Calculated properties

With LAK on r2SCAN geometries, we obtain for an O atom (bonded to 3 In and 1 Ga; to 2 In and 1 Ga without the defect; 2.60 Å from the defect) at an O vacancy (charge 0; the missing O was bonded to 1 In and 2 Ga; nearest metals In at 1.6 Å, Ga at 1.7 Å, Ga at 2.9 Å, In at 3.1 Å and Zn at 3.4 Å) in amorphous oxide with a metal composition of In:Ga:Zn = 1:2:1 (remark: such values missed their lab check; a learned potential made the glass; includes a lasting rearrangement of the glass) an electric quadrupole coupling constant C_Q of the O-17 nucleus of -1.94 MHz. Calculations on an O atom (bonded to 1 In, 1 Ga and 1 Zn; to 1 In, 1 Ga and 2 Zn without the defect; 2.88 Å from the defect) at interstitial H (charge -1; as H on metal; nearest metals Zn at 1.7 Å, Zn at 1.7 Å, Zn at 2.4 Å, Zn at 2.5 Å and Zn at 3.0 Å) in amorphous InGaZnO4 (cooled at 270 K/ps) with DFT-r2SCAN (remark: such values missed their lab check; a learned potential made the glass; usually not the lowest form at this charge) yield an electric quadrupole coupling constant C_Q of the O-17 nucleus of -4.44 MHz and an electric field gradient asymmetry parameter of 0.82. With LAK on r2SCAN geometries, we obtain for an O atom (bonded to 1 In and 3 Zn; 2.83 Å from the defect) at an O vacancy holding one H (charge -1; as H on metal; the missing O was bonded to 2 In and 2 Zn; nearest metals In at 1.6 Å, In at 1.9 Å, In at 2.5 Å, Zn at 2.5 Å and Zn at 2.8 Å) in amorphous oxide with a metal composition of In:Ga:Zn = 5:1:6 (remark: such values missed their lab check; a learned potential made the glass; it may ionize in a larger cell; metals trap two of the electrons, and in HSE06 such forms are almost never as stable as charge +1; includes a lasting rearrangement of the glass) an electric quadrupole coupling constant C_Q of the O-17 nucleus of 1.44 MHz. With HSE06 on r2SCAN geometries, we obtain for an O atom (neighbours Ga at 1.79 Å (which has 4 O), Ga at 1.98 Å (5 O), Ga at 1.98 Å (5 O); 2.69 Å from the defect) at interstitial H (charge -1; as H on metal; nearest metals Ga at 1.7 Å, Ga at 1.8 Å, Ga at 3.2 Å, Ga at 3.3 Å and Ga at 3.6 Å) in amorphous ternary oxide containing gallium and zinc in a mole ratio of 2 to 1 (remark: such values missed their lab check; a learned potential made the glass; usually not the lowest form at this charge; includes a lasting rearrangement of the glass) an electric quadrupole coupling constant C_Q of the O-17 nucleus of 5.23 MHz and an electric field gradient asymmetry parameter of 0.74. Calculations on an O atom (bonded to 2 In and 2 Zn; 3.63 Å from the defect) at interstitial H (charge -1; as a hydroxyl; nearest metals Ga at 2.5 Å, Zn at 2.8 Å, In at 2.9 Å, Ga at 3.0 Å and Zn at 3.3 Å) in amorphous In-Ga-Zn oxide (In:Ga:Zn = 1:1:2) with LAK on r2SCAN geometries (remark: such values missed their lab check; a learned potential made the glass; metals trap two of the electrons, and in HSE06 such forms are almost never as stable as charge +1; includes a lasting rearrangement of the glass) yield an electric quadrupole coupling constant C_Q of the O-17 nucleus of 2.97 MHz. Calculations on an O atom (bonded to 1 In and 2 Ga at 1.83 to 2.18 Å) in amorphous In-Ga-Zn oxide (In:Ga:Zn = 1:1:4) (defect-free, quenched sample 4) with HSE06 on r2SCAN geometries (remark: such values missed their lab check; a learned potential made the glass) yield an electric quadrupole coupling constant C_Q of the O-17 nucleus of 5.04 MHz. Calculations on an O atom (bonded to 4 In at 2.13 to 2.38 Å) in amorphous oxide with a metal composition of In:Ga:Zn = 10:1:1 (no defects, quench #2) with DFT-r2SCAN (remark: such values missed their lab check; a learned potential made the glass) yield an electric quadrupole coupling constant C_Q of the O-17 nucleus of -2.63 MHz and an electric field gradient asymmetry parameter of 0.58. Calculations on an O atom (bonded to 3 Ga and 1 Zn at 1.86 to 2.24 Å) in amorphous oxide with a metal composition of In:Ga:Zn = 1:4:1 (no defects, quench #2) with HSE06 on r2SCAN geometries (remark: such values missed their lab check; a learned potential made the glass) yield an electric quadrupole coupling constant C_Q of the O-17 nucleus of 1.39 MHz. Calculations on an O atom (bonded to 2 Ga and 1 Zn; 2.65 Å from the defect) at an O vacancy (charge +2; the missing O was bonded to 1 Ga and 2 Zn; nearest metals Ga at 1.8 Å, Zn at 2.1 Å, Zn at 2.2 Å, Ga at 3.2 Å and Zn at 3.5 Å) in amorphous ternary oxide containing gallium and zinc in a mole ratio of 1 to 1 with DFT-r2SCAN (remark: such values missed their lab check; a learned potential made the glass) yield an electric quadrupole coupling constant C_Q of the O-17 nucleus of 5.02 MHz and an electric field gradient asymmetry parameter of 0.17. With DFT-r2SCAN, we obtain for an O atom (bonded to 2 In and 1 Ga; 2.67 Å from the defect) at interstitial H (charge +1; as a hydroxyl; nearest metals Ga at 2.4 Å, In at 2.6 Å, In at 2.6 Å, In at 2.9 Å and In at 3.2 Å) in amorphous In-Ga oxide (In:Ga = 1:1) (remark: such values missed their lab check; a learned potential made the glass) an electric quadrupole coupling constant C_Q of the O-17 nucleus of 6.29 MHz and an electric field gradient asymmetry parameter of 0.47. Calculations on an O atom (bonded to 3 In and 1 Zn; 3.80 Å from the defect) at interstitial H (charge -1; as H on metal; nearest metals In at 1.8 Å, In at 2.1 Å, In at 2.7 Å, Zn at 3.1 Å and Zn at 3.4 Å) in amorphous In-Zn oxide (In:Zn = 2:1) with LAK on r2SCAN geometries (remark: such values missed their lab check; a learned potential made the glass; usually not the lowest form at this charge) yield an electric quadrupole coupling constant C_Q of the O-17 nucleus of -3.67 MHz. Calculations on an O atom (bonded to 3 In and 2 Zn; 3.25 Å from the defect) at an O vacancy (charge 0; the missing O was bonded to 4 In; nearest metals In at 1.7 Å, In at 2.2 Å, In at 2.3 Å, In at 2.6 Å and Zn at 3.1 Å) in amorphous ternary oxide containing indium and zinc in a mole ratio of 1 to 1 with LAK on r2SCAN geometries (remark: such values missed their lab check; a learned potential made the glass; includes a lasting rearrangement of the glass; the sign means little, as η is near 1) yield an electric quadrupole coupling constant C_Q of the O-17 nucleus of 1.06 MHz.